| Formula | Space group | Method | Result |
|---|---|---|---|
| Ca2CeZrP4 | P2/m | DFT-HSE06 | calculated direct band gap 0.39 eV; bandgap calculated with spin–orbit coupling (SOC) 0.38 eV; calculated SOC-corrected minimum direct gap 0.38 eV |
| V2W2Mo3 | C2/m, #12 | DFT-r2SCAN | modulus of rigidity 114 GPa; modulus of elasticity in tension 299 GPa; ν 0.31; ρ 12 g/cm^3; K 266 GPa; A_U 0.29 |
| CaCoZn2Ga | P4/mmm, #123 | DFT-r2SCAN | 3d-projected local density of states at the Fermi level per eV per calcium atom 0.27; 3d-projected local density of states at the Fermi level per eV per cobalt atom 0.89; 3d-projected local density of states at the Fermi level per eV per zinc atom 0.004; 4s-projected local density of states at the Fermi level per eV per gallium atom 0.010; 4p-projected local density of states at the Fermi level per eV per gallium atom 0.28 |
| ZrNiCuAl | P6_3mc, #186 | DFT-r2SCAN | L* 75; colour parameter a* -2; b* value -4; chroma C* 4 |
| AgMnCrCl6 | P-31c, #163 | r2SCAN+U | valence-band effective DOS at 300 K 7.1e+19 cm⁻³; spacing between the uppermost valence band and the next one of like spin 0.00 eV; depth of the opposite-spin valence-band top below the VBM 0.40 eV |
| GdMgZn2 | Fm-3m, #225 | DFT-r2SCAN | 5d-projected local density of states at the Fermi level per eV per gadolinium atom 0.63; 4f-projected local density of states at the Fermi level per eV per gadolinium atom 0.041; 3d-projected local density of states at the Fermi level per eV per zinc atom 0.007 |
| Cs2Hg5 | C2/m, #12 | DFT-r2SCAN | λ at the reflectance dip 700 nm; reflectance at the dip 29 % |
| Cs2KCo(CN)6 | P21/c | DFT-r2SCAN | r2SCAN gap without SOC 4.89 eV |
| Y2MgCu2 | P4/mbm, #127 | DFT-r2SCAN | λ at the reflectance dip 500 nm; reflectance at the dip 49 % |
| Cs2TlBr3 | C2/m, #12 | DFT-HSE06 | calculated bandgap energy 4.57 eV |
| Ag4NiF6 | P4/mnc, #128 | r2SCAN+U | effective mass of conduction electrons within the a–b plane 0.48 m_0; effective mass of electrons along the crystallographic c axis 0.45 m_0 |
| LaPd3Sn2 | C2/m, #12 | DFT-r2SCAN | occupation n_5d per La atom 2.1; E_F-referenced center of mass of the occupied La 5d partial DOS -2.29 eV; occupation n_4f per La atom 0.2; E_F-referenced center of mass of the occupied La 4f partial DOS -1.75 eV; occupation n_4d per Pd atom 9.3; E_F-referenced center of mass of the occupied Pd 4d partial DOS -3.09 eV |